| compound | system | functional | remark | mean position of the majority-spin Zr d resonance in the conduction band with respect to the valence band top [eV] | E_d,min − E_V for the majority-spin Zr d level in the conduction band [eV] | top of the Zr d level in the majority-spin channel of the conduction band above the valence band maximum [eV] | occupation of the majority-spin Zr d level in the conduction band [%] | Zr contribution to the Zr d level in the conduction band, majority-spin channel [%] |
|---|---|---|---|---|---|---|---|---|
| Zr-doped GaAs (F-43m, 6.25% of Ga sites substituted, 1.4×10²¹ cm⁻³) | periodically doped with neutral impurities, r2SCAN cell parameters from before doping, excluding SOC | TASK on r2SCAN geometries | not checked against measurements | 2.73 | 2.44 | 3.03 | 0.0 | 35 |